{"formula": "monoclinic HfO2(001) hydroxylated to 7.6 bridged OH groups/nm²", "case": "Hf atom (in C7H12HfNO; bonded to O, N and 5 C, and to 3 O of the surface) of the adsorbed product of the step O-Hf(C5H5)(NMe2)2* + H2O → O-Hf(C5H5)(NMe2)(OH)* + HNMe2 (earlier: HfCp(NMe2)3 binds at O-H and loses NMe2 as HNMe2), adsorption density 0.95 nm⁻²", "xc": "HSE06 ΔSCF on r2SCAN+rVV10 geometries", "remark": "its lab check passed, but had no case like this; the product may have lower forms; less sure for a transition metal in a compound", "Hf 4f7/2 binding energy shift relative to the substrate peak [eV]": 0.14}